Simulation summary

| Formula | Symmetry | Case | Functional | Remark | Total energy with respect to the Cm configuration with 44% unlike-atom pairs [meV per atom] |
|---|---|---|---|---|---|
| Ru4Ag2CuNi5 | Cm | Cm order with 33% unlike pairs | PET-OMat-S (machine-learned potential) | - | 2.262 |
| In4Se5S3 | Cm | Cm order with 52% unlike pairs | rVV10 | - | -3.005 |
| HfZr2S2Te3Se | P1 | - | r²SCAN | doubtful: it includes the strain energy of another functional's geometry | -3.354 |